DFT results

formula	case	method	remark	result
SiH3(NEt2) adsorbed on bare cubic TaN(100), distorted	molecularly adsorbed at 0.65 per nm²	vdW-DF2	the thin slab distorts; the surface is metastable, as it has a lower form; at best metastable, as a reacted form is lower in r2SCAN+rVV10	shortest Si(adsorbate)-N(surface) bond length 1.76 Å
SiH3 on the TiN(111) surface passivated by a complete layer of NH where the next N layer would be	molecularly adsorbed at 1.08 per nm²	r²SCAN+rVV10	an idealized termination	shortest Si(adsorbate)-N(surface) bond length 1.74 Å; largest Si-H bond length change, adsorbed minus free molecule 0.013 Å
SiF4 adsorbed at the a-Si3N4 surface with 4.3 nm⁻² NH2 and 4.3 nm⁻² NH	molecularly adsorbed at 0.86 per nm²	r²SCAN+rVV10	one small patch, and a learned potential made the glass; the surface is metastable, as it has a lower form; at best metastable, as a reacted form is lower in r2SCAN+rVV10	shortest Si(adsorbate)-N(surface) bond length 2.02 Å; shortest N-H···F hydrogen bond length, from surface H to acceptor F 2.19 Å; largest Si-F bond length change, adsorbed minus free molecule 0.063 Å